Simulation summary

At the LAK on r²SCAN geometries level, Fd-3m diamond containing 1.4×10²¹ cm⁻³ of substitutional Bi (0.781% of all C sites) (periodic array of neutral dopants, at the undoped r2SCAN lattice, no spin-orbit coupling) (remark: not checked against measurements; its carriers are neither clearly free nor bound) shows a share of the conduction band edge on Bi of 8.0 % and a spin splitting of the conduction band edge (minority minus majority) of 0.019 eV.